Simulation summary

Task: estimate the DFT (PBEsol) result for trigonal LaMnBiO6 (lanthanum manganese bismuth oxide) in P312 (remark: not the ground state).
Answer: total magnetic moment per atom 0.33 μB/atom

Q: What does DFT (PBEsol) give for cubic ScNi4Ga intermetallic in F-43m?
A: The Drude ħω_p (rms average over x, y and z) is 3.421 eV, the direction-averaged ρλ is 11.79 10⁻¹⁶ Ω m², the ν (Hill average) is 0.334, the vL (polycrystal) is 5.769 km s⁻¹, the vt (polycrystal) is 2.878 km s⁻¹ and the Debye temperature ΘD from the average sound velocity is 415.2 K.

Q: What does DFT (r2SCAN) give for rhombohedral LiCa2AgBr6 (lithium calcium silver bromide) in R3 (remark: doubtful)?
A: The harmonic mean of the directional hole effective masses is 3.053 mₑ.

Q: What does WC give for tetragonal Ag2ScInS4 (silver scandium indium sulfide) in I-4?
A: The me* is 0.38 mₑ.

Q: What does BLYP give for tetragonal TiAuAl2 intermetallic in P4/mmm?
A: The formation enthalpy is -0.52 eV atom⁻¹.

Q: What does DFT (PBEsol) give for trigonal YInW2O8 (yttrium indium tungsten oxide) in P-3m1?
A: The formation enthalpy is -2.33 eV atom⁻¹.

Q: What does hybrid DFT (HSE06) give for triclinic MgCdZnS3 (magnesium cadmium zinc sulfide) in P1 (on the lattice of MgCdZnSe3)?
A: The calculated lowest direct band-gap energy E_dir is 2.722 eV.

Task: estimate the DFT (PBEsol) result for orthorhombic Sc3Pt2Al intermetallic in Immm.
Answer: atomic volume 18.5 A^3/atom

Task: estimate the vdW-DF2 result for RuIrGe2 in Pmc21.
Answer: formation enthalpy -0.08 eV atom⁻¹

Task: estimate the DFT (PBEsol) result for trigonal NaRbPH in P3m1.
Answer: B0 17 GPa

Task: estimate the DFT (LDA) result for tetragonal In4SbPBi2 in I-4.
Answer: formation enthalpy -0.06 eV atom⁻¹

Q: What does rSCAN give for orthorhombic ZrSi2C3 in Imm2 (remark: doubtful: it includes the strain energy of another functional's geometry)?
A: The formation enthalpy is -0.17 eV atom⁻¹.

Q: What does DFT (PBEsol) give for rhombohedral Au3AgZn4 intermetallic in R-3m (+3.38% shear strain between [0001] and [11-20])?
A: The min. optical phonon freq. at Γ (imag. as negative) is 42.66 cm⁻¹.

Task: estimate the r2SCAN+D3(BJ) result for triclinic AlPSSe3 in P1.
Answer: formation enthalpy -0.54 eV atom⁻¹

Q: What does r2SCAN+SOC give for tetragonal LaCoP (lanthanum cobalt phosphide) in I4_1md (+1.6% biaxial strain in the (001) plane, other dimensions held)?
A: The DOS near EF (about ±0.2 eV) is 1.038 states/eV per atom, the strain energy Es is 7.654 meV atom⁻¹ and the avg. in-plane stress (+ = tension) is 3.869 GPa.

Q: What does DFT (PBEsol) give for Rb2AuI in R-3m?
A: The B0 is 11 GPa.